Simulation summary

formula; system; theory; remark; I-H bond length in the transition state (breaking bond) [Å]; rigid-slab imaginary frequency at the first-order saddle point, given as a positive number [cm⁻¹]; Q_ads^TS (Bader, net) [e]; ZPE(TS) − ZPE(reactant state) [eV]
the reaction HI* → H* + I* on Al/Co-terminated CoAl(110) precovered with 3.3 I per nm²; 0.91 nm² cell; rev-vdW-DF2; the saddle is mainly another motion than the bond's breaking; 1.68; 32; 0.07; -0.01
HI* → H* + I* on CO-precovered Ru(0001) (9.8 CO/nm²); 1.02 nm² cell; rev-vdW-DF2; the saddle is mainly another motion than the bond's breaking; 1.72; 355; 0.33; -0.04